* In4GeS4 [Pa-3], (111) surface: r²SCAN surface energy γ 0.58 J/m2
* AgCN [R3m], (41-50) slab: r2SCAN+rVV10 surface energy γ 0.17 J/m2
* AuBa3O4 [Pmma], (100) slab: r²SCAN (remark: may be polar) surface energy γ 0.52 J/m2
* Ta2BaO6 [Fm-3m], (311) slab: r²SCAN surface energy γ 0.89 J/m2
* ordered In0.4Al0.6P [Cmc2_1], (110) slab: r²SCAN surface energy γ 0.81 J/m2
* Rb2SnP2 [Ibam], (110) surface: r²SCAN surface energy γ 0.24 J/m2
* BiPtBa [F-43m], (100) slab: r2SCAN+rVV10 (remark: perhaps lowered by a distortion) surface energy γ 0.40 J/m2
* Sn3Mg5Si2P10 [I-4], (100) slab: r2SCAN+rVV10 surface energy γ 1.01 J/m2
* Ru15Ti16Sb [Fm-3m], (110) slab: r²SCAN surface energy γ 2.47 J/m2
* Ni2Mn [Immm], (013) slab: r²SCAN surface energy γ 2.08 J/m2
* InSc3O2 [Pmmn], (011) slab: r²SCAN (remark: perhaps lowered by a distortion) surface energy γ 1.21 J/m2
* ordered IrGa0.5Al0.5 [Fm-3m], (110) slab: r²SCAN surface energy γ 1.50 J/m2
* Ga2Ir5Ca2 [R-3m], (01-12) slab: r²SCAN surface energy γ 1.73 J/m2
* CuInZrS3 [Cmcm], (010) surface, another cut: r²SCAN surface energy γ 0.18 J/m2
* PbMg8Si7F48 [P1], (101) surface: r²SCAN surface energy γ 0.36 J/m2
* Fe4TiSc [F-43m], (110) slab: r²SCAN surface energy γ 2.43 J/m2
* MgNi2Si2 [I4/mmm], (102) surface, no spin: r²SCAN surface energy γ 1.37 J/m2
* RaNbO3 [Pm-3m], (110) surface: r²SCAN surface energy γ 1.44 J/m2
* Al7ZnAs8 [F-43m], (211) slab: r²SCAN surface energy γ 0.97 J/m2
* Ni4ThNd [P6/mmm], (10-13) slab, spin polarization neglected: GGA-PBEsol surface energy γ 1.49 J/m2
* AlGaZnNb [Pmmm], (111) slab: r²SCAN surface energy γ 0.98 J/m2
* Ta36MgSi17C18 [P-6m2], (0001) slab: r²SCAN surface energy γ 2.56 J/m2
* Hf2NaN3 [P6_3/mmc], (0001) slab: r²SCAN (remark: perhaps lowered by a distortion) surface energy γ 1.87 J/m2
* HfMgAs2 [R-3m], (10-17) slab: r²SCAN surface energy γ 0.74 J/m2
* WTl2O4 [P2_12_12_1], (012) slab: r2SCAN+rVV10 surface energy γ 0.35 J/m2
* Sr4Ga6O12(O2) [R3m], (11-23) surface: r²SCAN (remark: perhaps lowered by a distortion) surface energy γ 1.11 J/m2
* ZnNiCe [P-62m], (11-20) slab: r²SCAN surface energy γ 1.21 J/m2
* Sn2SiSe4 [Pnma], (010) slab: r²SCAN surface energy γ 0.12 J/m2
* Th5AgIn2 [I4/mcm], (301) surface: r²SCAN surface energy γ 1.06 J/m2
* In4SrBa5O12 [Cmmm], (111) slab: r²SCAN surface energy γ 0.80 J/m2
* BaLa2ZnTe5 [I4/mcm], (112) surface: r²SCAN surface energy γ 0.39 J/m2
* InTi2N MAX phase, (10-12) slab: r²SCAN surface energy γ 1.77 J/m2